Computed values

1. hafnium zirconate (Pc, no. 7), point defect Y_Hf, polar orthorhombic phase, Hf and Zr in alternate (001) planes, charge 0, spin 1/2, about C1 symmetry, nucleus: Zr with 7 O at 2.03 to 2.29 Å, 2.29 Å from the atom with the most spin: hybrid DFT (HSE06) (remark: a lower, rearranged state exists; the defect's images may have set the spin's place) ⁹¹Zr nuclear quadrupole coupling constant (NQCC) -37.2 MHz, η_EFG 0.28, ∫(ρ↑ − ρ↓) dV over the atom's Voronoi cell -0.005 electrons, atomic s spin population ρs (PAW sphere) -0.001 electrons, Nd↑ − Nd↓ in the atom's PAW sphere -0.004 electrons
2. monoclinic zirconium oxide (P21/c, no. 14), nearest-neighbor Y_Zr–Cl_O pair, charge +1, spin 1/2, on the O site with 3 Zr at a mean 2.09 Å, about C1 symmetry, nucleus: Zr with 6 O at 2.02 to 2.30 Å and 1 Cl at 2.47 Å, 2.3 Å from the atom with the most spin: PBEsol on HSE06 geometries (remark: this charge is never the stable one) ⁹¹Zr nuclear quadrupole coupling constant (NQCC) 49.1 MHz, ∫(ρ↑ − ρ↓) dV over the atom's Voronoi cell -0.006 electrons